Simulation summary

## Cu4AgAl in Pm
DFT-LDA results
remark: doubtful: it includes the strain energy of another functional's geometry
mixing enthalpy with respect to P2/m Cu5Al and P2/m Ag5Al: 39.96 meV atom⁻¹